At the PBE+D3(BJ) level, ordered Ga0.5AlIn0.5O3 (space group No. 6) (remark: doubtful: it includes the strain energy of another functional's geometry) shows an energy of mixing from GaAl3O6 and GaIn3O6 in the Pm structure of -43.85 meV/atom.